DFT results

## ordered Si₁.₅Ge₀.₅C [P2₁], Bi_Ge, site fraction 1/4
LDA results
remark: doubtful: it includes the strain energy of another functional's geometry
ΔE_sub: 1.79 eV

## ordered Ge₀.₄Si₀.₆ [Imm2], Sb_Ge (site 2 of 4), site fraction 1/12
PET-OMat-S (machine-learned potential) results
ΔE_sub: 0.80 eV

## Mg₅Pb intermetallic [P-62m], Zn_Mg (next to 10 Mg and 2 Pb), site fraction 1/30
PET-OMAD-S (machine-learned potential) results
ΔE_sub: 0.15 eV

## sodium zinc antimonide NaZnSb [P4/nmm], Au_Zn, site fraction 1/8
PBE results
remark: doubtful: it includes the strain energy of another functional's geometry
ΔE_sub: -0.02 eV

## Hf₂Au intermetallic [I4/mmm], Ti_Hf, -0.75% biaxial strain in the (001) plane, 1/18 doping
PBEsol results
ΔE_sub: 0.23 eV

## MgZn5O6 [P31m], F substituting for O (site 2 of 3), 1 in 18
PBE+D3(BJ) results
ΔE_sub: 0.23 eV

## SbSI [Pnma], Cl_S, site fraction 1/8
MACE-MPA-0+D3(BJ) (machine-learned potential) results
ΔE_sub: -0.36 eV

## LiMgPtSn intermetallic [F-43m], Zn_Mg, site fraction 1/8
r2SCAN results
ΔE_sub: 0.70 eV

## Li15Si4 [I-43d], As substituting for Si, 1 in 8
WC results
remark: doubtful: it includes the strain energy of another functional's geometry
ΔE_sub: -2.01 eV

## hafnium zirconium nitride HfZrN [Pmn2₁], Ta_Zr, site fraction 1/8
PBEsol results
ΔE_sub: 0.60 eV

## ordered GaTe₀.₅Se₀.₅ [P3m1], Sb_Se (site 3 of 4), site fraction 1/12
SevenNet-0+D3(BJ) (machine-learned potential) results
ΔE_sub: 1.09 eV

## lanthanum iron phosphide LaFe₄P₁₂ [Im-3], S_P, site fraction 1/24
PBE results
ΔE_sub: -0.29 eV

## ordered Sn₀.₁₂₅Si₀.₈₇₅ [P-43m], Bi_Si (next to 4 Si), site fraction 1/28
optB88-vdW results
remark: doubtful: it includes the strain energy of another functional's geometry
ΔE_sub: 1.49 eV

## CdPtF6 [R-3], Bi substituting for Pt, 1 in 4
LDA results
remark: doubtful: it includes the strain energy of another functional's geometry
ΔE_sub: -2.87 eV

## β-TiCl₃, Mn_Ti, site fraction 1/6
PBE results
remark: doubtful: it includes the strain energy of another functional's geometry
ΔE_sub: 1.46 eV

## Ti₂HfCN₂ [I4/mmm], Se_C, site fraction 1/5
vdW-DF-cx results
remark: doubtful: it includes the strain energy of another functional's geometry
ΔE_sub: 3.67 eV

## platinum palladium selenide PtPdSe₄ [P2₁/c], I_Se (site 2 of 2), site fraction 1/16
rev-vdW-DF2 results
ΔE_sub: 0.64 eV

## ScBS₃ [I-4m2], Si_B, site fraction 1/5
MACE-MPA-0 (machine-learned potential) results
ΔE_sub: -1.41 eV

## molybdenum chromium nitride Mo₃CrN₄ [P-3m1], substitutional vanadium on the chromium site, site fraction 1/4
MACE-MPA-0 (machine-learned potential) results
ΔE_sub: -1.21 eV

## orthorhombic MgSiN2 [Pna21], Sb substituting for Si, 1 in 8
PBEsol results
ΔE_sub: 6.26 eV

## zirconium vanadium sulfide ZrVS₄ [P-6m2], P_S (next to 3 Zr), +1% biaxial strain in the (0001) plane, 1/16 doping
PBE+D3(BJ) results
ΔE_sub: 2.50 eV

## Sn3GeO8 [Cmmm], In substituting for Sn (site 2 of 2), 1 in 6
PET-OMAD-S+D3(BJ) (machine-learned potential) results
ΔE_sub: 2.07 eV

## VMoSTe₃ [P3m1], I_Te (site 2 of 3), site fraction 1/12
rVV10 results
ΔE_sub: -0.47 eV

## Cu3Au-type MnPt₃, Au_Mn, site fraction 1/8
PBE results
ΔE_sub: 1.73 eV

## GaSbP₆ [R3m], Pb_Ga, (0001) biaxial strain ε∥ = +2% (ordered-cell indexing), 1 of 4 sublattice sites
PBEsol results
ΔE_sub: 0.29 eV

## Hf2Zr2Si4Se3S [Cm], Ga substituting for Si, 1 in 16
LDA results
remark: doubtful: it includes the strain energy of another functional's geometry
ΔE_sub: 0.79 eV

## ordered Ge₀.₃Si₀.₇ [Cm], Ga_Si (site 6 of 7), site fraction 1/21
PET-MAD-S 1.6 (machine-learned potential) results
ΔE_sub: 0.14 eV

## lanthanum palladium germanide LaPd₂Ge₂ [I4/mmm], Zr_La, site fraction 1/5
rVV10 results
remark: doubtful: it includes the strain energy of another functional's geometry
ΔE_sub: 1.78 eV

## Ga4Se3S [P3m1], Hg substituting for Ga (site 6 of 8), 1 in 24
SevenNet-l3i5+D3(BJ) (machine-learned potential) results
ΔE_sub: 1.23 eV

## MgZnO2 [Pmmm], Au substituting for Mg (site 1 of 2), 1 in 12
revPBE results
remark: doubtful: it includes the strain energy of another functional's geometry
ΔE_sub: 7.30 eV

## spinel Ge₃N₄, S_N, site fraction 1/16
LDA results
remark: doubtful: it includes the strain energy of another functional's geometry
ΔE_sub: 2.63 eV

## tin platinum selenide Sn₃PtSe₈ [P2/m], Nb_Sn (site 3 of 3), site fraction 1/6
LDA results
remark: doubtful: it includes the strain energy of another functional's geometry
ΔE_sub: -1.18 eV